Computed values

Q: What does GGA-PBEsol give for a neutral B-on-Fe antisite in Al2B2Fe [P4/mbm, #127] (40-atom supercell)?
A: The average nearest-neighbor outward relaxation at the defect site is 0.027 Å and the max. displacement of host atoms is 0.149 Å.

Q: What does r²SCAN give for a neutral Ca vacancy in AlCa3Na3P4 [P63mc, #186] (44-atom supercell)?
A: The average nearest-neighbor outward relaxation at the defect site is 0.148 Å and the max. displacement of host atoms is 0.335 Å.